Computed values

We ran transition-state theory on optB88-vdW//r²SCAN+rVV10 on the reaction [C2H5O]* + HfCl4 → Cl* + [C2H5O]HfCl3 at a full inhibitor layer of ethanol (bound by EtOH + OH* → C2H5O* + H2O; 5.9 per nm²) on amorphous HfO2 surface bearing 6.7 OH groups per nm² (surface cell area 1.19 nm², p = 10 Pa) (remark: not checked against measurements; from a constrained structure, not a true saddle; one patch of a glass that a learned potential made; the top may be a constrained point on the way into the layer; with estimated vibrations) and found that its Arrhenius activation energy of the reaction from the adsorbed state (250 °C) is 0.66 eV, its log10 of the rate constant of the reaction from the adsorbed state in s⁻¹ (250 °C) is 5.7 and its log10 of the reaction probability per collision (250 °C) is -4.8.
When the reaction O-H* + Hf(NMe2)4 → O-Hf(NMe2)3* + HNMe2 (Hf(NMe2)4 = tetrakis(dimethylamido)hafnium) at a full inhibitor layer of 1,3-diisopropylimidazol-2-ylidene (bound by IiPr + H* → C9H17N2*; 0.7 per nm²) on amorphous SiO2 with 4.1 OH per nm² (1.45 nm² cell, gas at 10 Pa) is calculated with transition-state theory on rev-vdW-DF2//r²SCAN+rVV10 (remark: not checked against measurements; from a constrained structure, not a true saddle; one patch of a glass that a learned potential made; the slab has a lower form; with estimated vibrations), the Arrhenius activation energy of the reaction from the adsorbed state (250 °C) is 0.20 eV, the log10 of the rate constant of the reaction from the adsorbed state in s⁻¹ (250 °C) is 11.2, the log10 of the reverse rate constant in s⁻¹ (250 °C) is 3.4 and the log10 of the reaction probability per collision (250 °C) is -0.5.
We ran transition-state theory on optB88-vdW//r²SCAN+rVV10 on the reaction O-H* + MoO2Cl2 → O-MoO2Cl* + HCl at a full inhibitor layer of dichlorodimethylsilane (bound by SiMe2Cl2 + H* → SiC2H6Cl* + HCl; 3.6 per nm²), less one molecule per cell, on amorphous Al2O3 surface bearing 7.2 OH groups per nm² (surface cell area 1.11 nm², p = 10 Pa) (remark: not checked against measurements; one patch of a glass that a learned potential made; the slab has a lower form; with estimated vibrations) and found that its Arrhenius activation energy of the reaction from the adsorbed state (400 °C) is 1.25 eV, its log10 of the rate constant of the reaction from the adsorbed state in s⁻¹ (400 °C) is 2.1, its log10 of the reverse rate constant in s⁻¹ (400 °C) is 10.7 and its log10 of the reaction probability per collision (400 °C) is -9.5.
We ran transition-state theory on HSE06-D3(BJ)//r²SCAN+rVV10 on the reaction N-H* + Hf(OiPr)4 → N-Hf(OiPr)3* + iPrOH (Hf(OiPr)4 = tetraisopropoxohafnium) on amorphous Si3N4 surface with 4.3 NH2 nm⁻² and 4.3 NH nm⁻² (surface cell area 2.33 nm², p = 10 Pa) (remark: r2SCAN+rVV10 missed its lab check on sticking probabilities; its edge-sharing tetrahedra may be unusually reactive; one patch of a glass that a learned potential made; the slab has a lower form) and found that its Arrhenius activation energy of the reaction from the adsorbed state (250 °C) is 0.80 eV, its log10 of the rate constant of the reaction from the adsorbed state in s⁻¹ (250 °C) is 5.6, its log10 of the reverse rate constant in s⁻¹ (250 °C) is 12.3 and its log10 of the reaction probability per collision (250 °C) is 0.0.
When the reaction Ru(EtCp)2 → C14H17Ru* + H* (by C-H scission; Ru(EtCp)2 = bis(ethylcyclopentadienyl)ruthenium) at a full inhibitor layer of thiophene (bound by thiophene → C4H4S*; 2.5 per nm²) on bare Ru(0001) (1.57 nm² cell, gas at 10 Pa) is calculated with transition-state theory on r²SCAN+rVV10 (remark: not checked against measurements; with estimated vibrations), the Arrhenius activation energy of the reaction from the adsorbed state (250 °C) is 0.65 eV, the log10 of the prefactor of the reaction from the adsorbed state in s⁻¹ (250 °C) is 12.8, the log10 of the rate constant of the reaction from the adsorbed state in s⁻¹ (250 °C) is 6.6, the log10 of the reverse rate constant in s⁻¹ (250 °C) is 12.7 and the log10 of the reaction probability per collision (250 °C) is -3.0.